First-principles data

We ran r2SCAN meta-GGA on a TaNbPd(100) slab in #129 (thickness t = 8.2 Å) and found that its computed band gap E$_{g}$ is 0.0 eV. We ran DFT-LDA on the point defect Va$_{Ge}^{×}$ in V$_{6}$Ge$_{2}$P in #157 (27-atom supercell, referenced to the pure elements) (remark: doubtful: it includes the strain energy of another functional's geometry) and found that its formation energy E$_{f}$ is 3.1 eV. We ran HSE06 hybrid DFT on Ti4AuC2Sb in P-6m2 and found that its density of states within about 0.4 eV of the Fermi energy is 0.461 states/eV per atom. When orthorhombic indium(III) tungstate is calculated with HISS, the computed band gap E$_{g}$ is 7.1 eV. When La3Sc3As2S in Cm is calculated with DFT (PBEsol) (remark: doubtful: the cells may differ in a second way, such as a distortion that only some of them made, so their differences needn't come from the stated change), the bulk elastic modulus is 61 GPa. When Zr5N5O2 in C2/m is calculated with r2SCAN+SOC, the density of states within about 0.4 eV of the Fermi energy is 0.111 states/eV per atom. When SrPb$_{2}$Ti$_{3}$O$_{9}$ in #6 is calculated with DFT (PBEsol), the computed largest energy gap near the Fermi level is 1.898 eV and the computed gap between the highest occupied and lowest unoccupied levels is 1.898 eV. We ran AM05 on Fe$_{2}$Co$_{3}$Ir$_{7}$ in #65 and found that its magnetic moment per atom is 0.7 Bohr magnetons per atom. We ran HSE06 hybrid DFT on the (010) surface of CuInGa3 in P21/m (3.9 Å film) and found that its computed band gap E$_{g}$ is 0.0 eV. When the point defect Pt$_{Ni}$ in Nb$_{6}$NiAu in #200 (1 out of 4) is calculated with r2SCAN meta-GGA, the density of states within about 0.4 eV of the Fermi energy is 1.104 states/eV per atom. We ran r2SCAN meta-GGA on a Ti$_{4}$TaMn(010) slab in #12 (thickness t = 4.4 Å) and found that its electron work function is 4.2 eV. When a sheet of NbMoS4 in Cm (1 layer) is calculated with DFT-LDA, the electron work function is 6.2 eV. When the point defect Br$_{O}$ in Sn$_{2}$CN$_{2}$O in #56 (1 out of 8) is calculated with r2SCAN+rVV10, the net spin magnetisation per cell is 1 μB and the largest local magnetic moment (spin contribution) is 0.069 μB. When Ba3Hf2MoO9 in P-3m1 is calculated with BLYP, the density of states within about 0.4 eV of the Fermi energy is 0.217 states/eV per atom, the electron spin polarization in an energy window around E$_{F}$ is 71.68 % and the largest local magnetic moment (spin contribution) is 1.387 μB. We ran HSE03 on the point defect I$_{Te}$ in HfTaSe$_{3}$Te in #156 (1 out of 4) and found that its density of states within about 0.4 eV of the Fermi energy is 0.283 states/eV per atom. When a SrMg$_{2}$Ag$_{2}$Sn$_{2}$(10-10) slab in #166 (thickness t = 4.1 Å) is calculated with r2SCAN meta-GGA, the electron work function is 3.5 eV.